Compound, Symmetry, Functional, Remark, Result
Cl8 H2 K1 Rh1, "P1̄, No. 2", r2SCAN+rVV10, -, ΔEf -0.88 eV per atom
Ca1 Sc1 Se4 Sr2, "P2/m, No. 10", r2SCAN+rVV10, -, magnitude of the Sc quadrupole coupling constant 1.13 MHz; highest pure quadrupole resonance frequency of scandium 0.226 MHz
sodium aurate, "Cmcm, No. 63", r2SCAN, -, nearest-neighbour bond length d(Au–O) 2.00 Å; nearest-neighbour bond length d(Na–O) 2.37 Å
Li3 Sc2 Se6 Tb1, "C2/m, No. 12", r2SCAN, -, energy separation between the two highest valence bands 0.00 eV
Ag2 Se6 Ti1 V2, "C2/m, No. 12", r2SCAN, -, magnetic moment per atom 0.36 μB per atom
Bi2 Ce1 Cs3 Se6, "C2/m, No. 12", r2SCAN+rVV10, -, nearest-neighbour bond length d(Bi–Se) 2.97 Å; nearest-neighbour bond length d(Ce–Se) 2.99 Å; nearest-neighbour bond length d(Cs–Se) 3.56 Å
Au1 Mn1 S2 Tl1, "Cmme, No. 67", r2SCAN, -, magnitude of ms(Mn) with SOC 4.00 Bohr magnetons
Hf1 Mg4 N8 Nb3, "R3̄m, No. 166", r2SCAN, -, volume per atom 10.6 Å^3/atom
Fe1 La1 Sn3, "I4mm, No. 107", r2SCAN, -, number of 5s electrons per tin atom in filled states 1.5; centre of gravity of the occupied Sn 5s states with respect to the Fermi energy -7.29 eV; number of 5p electrons per tin atom in filled states 2.7; centre of gravity of the occupied Sn 5p states with respect to the Fermi energy -2.78 eV
Mo1 Rh7, "Fm3̄m, No. 225", r2SCAN, -, spectral reflectance R(λ) at 450 nm 76 %; spectral reflectance R(λ) at 550 nm 77 %; spectral reflectance R(λ) at 633 nm 78 %; spectral reflectance R(λ) at 650 nm 78 %
hcp rhenium, -, r2SCAN, -, bare Drude plasma energy 7.67 eV; minimum Drude plasma frequency over polarization directions 7.01 eV; solar-weighted absorptance of an optically thick sample 35 %; fraction of daylight transmitted by a 10-nm-thick film 18 %; bandwidth of hyperbolic dispersion 0.00 eV; mean imaginary part of the interband dielectric function from 800 to 2500 nm 34
Si6 Ti5 V5, "Amm2, No. 38", r2SCAN, -, volume per atom 14.1 Å^3/atom
Ge1 Hf1 Zr1, "P6̄2m, No. 189", r2SCAN, -, average volume of hafnium atoms by Bader partitioning 17.8 Å^3; average volume of zirconium atoms by Bader partitioning 17.2 Å^3; average volume of germanium atoms by Bader partitioning 24.5 Å^3
Ir1 Rh1 Y2 Zn1, "Imm2, No. 44", r2SCAN, -, DOS at EF 0.48 per eV per atom
Bi3 S6 Si1, "Cmc2₁, No. 36", r2SCAN+rVV10, -, DOS at EF 0.47 per eV per atom
In1 Te3 Y4, "Cmmm, No. 65", r2SCAN+rVV10, "metallic, and in good metals electrons carry most of the heat", B/G 1.86; longitudinal elastic wave velocity (vl) 4.13 km/s; transverse acoustic velocity 2.31 km/s; mean sound speed 2.57 km/s; Debye characteristic temperature 248 K; minimum lattice thermal conductivity κ_min 0.51 W m-1 K-1
Gd2 Ir1 Pb1, "P4/mmm, No. 123", r2SCAN, -, average volume of gadolinium atoms by Bader partitioning 18.3 Å^3; average volume of iridium atoms by Bader partitioning 27.2 Å^3; average volume of lead atoms by Bader partitioning 34.4 Å^3
Ba2 F5 Ga3 O16 Te6, "P4/mbm, No. 127", r2SCAN, -, mn* parallel to the (001) plane 0.41 m_0
K3 Sb1 Te6 Y2, "C2/m, No. 12", r2SCAN+rVV10, -, mean Bader effective charge QB of K 0.79 e; mean Bader effective charge QB of Y 1.88 e; mean Bader effective charge QB of Sb 0.77 e; mean Bader effective charge QB of Te -1.15 e
H8 O8 Pb1 Sr2, "P2₁/c, No. 14", r2SCAN, -, Vzz(Sr) -5.20 ×10²¹ V/m²; EFG asymmetry (Sr) 0.16; magnitude of the Sr quadrupole coupling constant 38.4 MHz; highest pure quadrupole resonance frequency of strontium 6.38 MHz; Vzz(Pb) 11.1 ×10²¹ V/m²; EFG asymmetry (Pb) 0.84
Ti2AuIn, P4/mmm, r2SCAN, "metallic, and in good metals electrons carry most of the heat", B/G 2.29; longitudinal elastic wave velocity (vl) 4.61 km/s; transverse acoustic velocity 2.42 km/s; mean sound speed 2.71 km/s; Debye characteristic temperature 308 K; minimum lattice thermal conductivity κ_min 0.77 W m-1 K-1
B4 Os4 Pr1, "P4₂/n, No. 86", r2SCAN, -, C16 21.1 GPa
C₁₅H₁₂N₆OPbS₂, "P1̄, No. 2", r2SCAN+rVV10, -, computed minimum direct band gap with spin-orbit coupling 2.44 eV
Zn3 Zr4, "P6/mmm, No. 191", r2SCAN, -, Vzz(Zn) 4.42 ×10²¹ V/m²; EFG asymmetry (Zn) 0.10; magnitude of the Zn quadrupole coupling constant 13.0 MHz; highest pure quadrupole resonance frequency of zinc 3.90 MHz
Al1 Cu1 Ni1 Zn1, "P4mm, No. 99", r2SCAN, -, nearest-neighbour bond length d(Ni–Al) 2.44 Å; nearest-neighbour bond length d(Ni–Zn) 2.51 Å; nearest-neighbour bond length d(Cu–Zn) 2.53 Å
Ca5Y3Mn3Ti5O24, P1, r2SCAN+U, -, number of 2p electrons per oxygen atom in filled states 5.1; VBM-referenced center of mass of the occupied O 2p partial DOS -3.88 eV
RbCeAuSe3, Cmcm, r2SCAN+rVV10, -, E above hull 0.0 meV atom⁻¹; cohesive energy (E_coh) 4.24 eV per atom; ρ_calc 6.47 g cm⁻³; ΔEf with SOC -1.395 eV per atom
At6 Rb2 Zr1, "Fm3̄m, No. 225", r2SCAN shifted to the HSE06 gap with spin–orbit coupling, -, α at 589 nm (direct transitions only) 24 per μm; ideal PCE at 0.5 μm absorber thickness (direct transitions only) 30.3 %
AgAu4Sb, Cmmm, r2SCAN, -, Vzz(Ag) -4.70 ×10²¹ V/m²; EFG asymmetry (Ag) 0.54; Vzz(Sb) 1.20 ×10²¹ V/m²; EFG asymmetry (Sb) 0.24; magnitude of the Sb quadrupole coupling constant 15.7 MHz; highest pure quadrupole resonance frequency of antimony 4.67 MHz
Er(IO₃)₃·2H₂O, "P1̄, No. 2", r2SCAN+rVV10, -, effective hole mass 13° away from the [11̄1] direction 5.0 m_0; effective hole mass 8° away from the [11̄1̄] direction 6.6 m_0; effective hole mass 16° away from the [110] direction 20 m_0
Cu1 Ir1 Ti1, "Cmcm, No. 63", r2SCAN, -, average volume of titanium atoms by Bader partitioning 9.6 Å^3; average volume of iridium atoms by Bader partitioning 21.6 Å^3; average volume of copper atoms by Bader partitioning 12.2 Å^3
Ge1 O1 Sc1, "P4/nmm, No. 129", r2SCAN, -, number of 2p electrons per oxygen atom in filled states 4.9; centre of gravity of the occupied O 2p states with respect to the Fermi energy -5.18 eV